Simulation summary

BaHfO6W in No. 62 by r2SCAN -> density 6.73 g/cc, crystal binding energy relative to isolated atoms 6.83 eV atom⁻¹
AuSb4P5 in P-1 by r²SCAN+rVV10 -> density 5.74 g/cc, energy relative to competing phases 40 meV per atom, crystal binding energy relative to isolated atoms 3.27 eV atom⁻¹, total density of states (TDOS) at EF 0.08 per eV per atom
LaO2Zr in No. 143 by r2SCAN -> density 6.51 g/cc, energy relative to competing phases 98 meV per atom, crystal binding energy relative to isolated atoms 6.78 eV atom⁻¹, total density of states (TDOS) at EF 0.14 per eV per atom
Mn7SiTa4 in No. 164 by r2SCAN -> density 11.68 g/cc, energy relative to competing phases 8 meV per atom, crystal binding energy relative to isolated atoms 5.14 eV atom⁻¹, total density of states (TDOS) at EF 0.50 per eV per atom
Pb3TiO4 in Pmc21 by r²SCAN+U+rVV10 -> density 9.15 g/cc, energy relative to competing phases 108 meV per atom, total density of states (TDOS) at EF 0.02 per eV per atom
Bi6NaZn in No. 160 by r²SCAN+rVV10 -> density 8.64 g/cc, energy relative to competing phases 31 meV per atom, crystal binding energy relative to isolated atoms 2.33 eV atom⁻¹, total density of states (TDOS) at EF 0.12 per eV per atom
CoO7Ta2 in No. 2 by r²SCAN+U+rVV10 -> density 8.07 g/cc
Ge3Ti in No. 51 by r2SCAN -> density 6.25 g/cc, energy relative to competing phases 81 meV per atom, crystal binding energy relative to isolated atoms 4.33 eV atom⁻¹, total density of states (TDOS) at EF 0.25 per eV per atom
PtSb4Zr2 in No. 55 by r²SCAN+rVV10 -> density 8.26 g/cc, energy relative to competing phases 308 meV per atom, crystal binding energy relative to isolated atoms 4.63 eV atom⁻¹, total density of states (TDOS) at EF 0.53 per eV per atom
CoCuF7Sc in No. 2 by r²SCAN+U -> density 4.14 g/cc, energy relative to competing phases 49 meV per atom
O7STi2 in No. 13 by r²SCAN+rVV10 -> density 3.66 g/cc, energy relative to competing phases 16 meV per atom, crystal binding energy relative to isolated atoms 5.87 eV atom⁻¹
Ga2GeO5 in No. 58 by r2SCAN -> density 4.93 g/cc, energy relative to competing phases 14 meV per atom, crystal binding energy relative to isolated atoms 4.94 eV atom⁻¹ [experimental value: density = 4.98 g/cm³]
CuO3Pr in No. 167 by HSE06 -> density 7.44 g/cc, energy relative to competing phases 75 meV per atom
IrRu3 in No. 194 by r2SCAN -> density 15.04 g/cc, energy relative to competing phases 50 meV per atom, crystal binding energy relative to isolated atoms 6.51 eV atom⁻¹, total density of states (TDOS) at EF 0.81 per eV per atom
HfZr2C in R-3m by r2SCAN -> density 8.34 g/cc, energy relative to competing phases 38 meV per atom, crystal binding energy relative to isolated atoms 6.88 eV atom⁻¹, total density of states (TDOS) at EF 0.50 per eV per atom
Ti2O in P42/mnm by r2SCAN -> density 5.06 g/cc, energy relative to competing phases 59 meV per atom, crystal binding energy relative to isolated atoms 6.00 eV atom⁻¹, total density of states (TDOS) at EF 0.57 per eV per atom [experimental value: Ti2O (hexagonal, P-3m1): density = 5 g/cm³ (X-ray density)]
ordered In0.6Ga0.4Sb in No. 139 by r²SCAN+rVV10 -> density 6.80 g/cc, energy relative to competing phases 275 meV per atom, crystal binding energy relative to isolated atoms 2.73 eV atom⁻¹, total density of states (TDOS) at EF 0.47 per eV per atom
O6SrTaV in No. 14 by r2SCAN -> density 5.52 g/cc, crystal binding energy relative to isolated atoms 6.55 eV atom⁻¹
GeW6 in No. 11 by r2SCAN -> density 17.51 g/cc, energy relative to competing phases 140 meV per atom, crystal binding energy relative to isolated atoms 7.24 eV atom⁻¹, total density of states (TDOS) at EF 0.40 per eV per atom
BeMgSe2 in No. 156 by r²SCAN+rVV10 -> density 4.24 g/cc, energy relative to competing phases 41 meV per atom, crystal binding energy relative to isolated atoms 3.94 eV atom⁻¹, total density of states (TDOS) at EF 0.04 per eV per atom
Mn24Pd5 in No. 5 by r2SCAN -> density 7.38 g/cc, energy relative to competing phases 88 meV per atom, crystal binding energy relative to isolated atoms 3.48 eV atom⁻¹, total density of states (TDOS) at EF 0.54 per eV per atom
HgBeO2 in P42/mmc by r²SCAN+rVV10 -> density 8.42 g/cc, energy relative to competing phases 272 meV per atom, crystal binding energy relative to isolated atoms 4.05 eV atom⁻¹
CW9 in No. 38 by r2SCAN -> density 18.64 g/cc, energy relative to competing phases 61 meV per atom, crystal binding energy relative to isolated atoms 7.91 eV atom⁻¹, total density of states (TDOS) at EF 0.33 per eV per atom
CuO5Y3 in No. 2 by r2SCAN -> density 5.08 g/cc, energy relative to competing phases 105 meV per atom, crystal binding energy relative to isolated atoms 6.59 eV atom⁻¹
Hf6MnSb2 in No. 189 by r2SCAN -> density 12.10 g/cc, crystal binding energy relative to isolated atoms 5.60 eV atom⁻¹, total density of states (TDOS) at EF 0.413 per eV per atom
B6C8Mg3 in No. 20 by r2SCAN -> density 2.43 g/cc, energy relative to competing phases 28 meV per atom, crystal binding energy relative to isolated atoms 6.24 eV atom⁻¹
BeCuN4PTi in No. 82 by r2SCAN -> density 4.48 g/cc, energy relative to competing phases 126 meV per atom, crystal binding energy relative to isolated atoms 5.28 eV atom⁻¹
Cu2MoO5 in No. 12 by r²SCAN+U -> density 4.71 g/cc, energy relative to competing phases 34 meV per atom
As4La3 in No. 12 by r²SCAN+rVV10 -> density 5.98 g/cc, energy relative to competing phases 43 meV per atom, crystal binding energy relative to isolated atoms 5.10 eV atom⁻¹, total density of states (TDOS) at EF 0.02 per eV per atom
Au2SbSe3 in P-1 by r²SCAN+rVV10 -> density 7.82 g/cc, energy relative to competing phases 49 meV per atom, crystal binding energy relative to isolated atoms 3.20 eV atom⁻¹
Ti2NiBe in Pmmn by r2SCAN -> density 5.17 g/cc, energy relative to competing phases 69 meV per atom, crystal binding energy relative to isolated atoms 4.69 eV atom⁻¹, total density of states (TDOS) at EF 0.75 per eV per atom
GaO6SnTa in No. 2 by r²SCAN+rVV10 -> density 7.80 g/cc, energy relative to competing phases 9 meV per atom, crystal binding energy relative to isolated atoms 6.02 eV atom⁻¹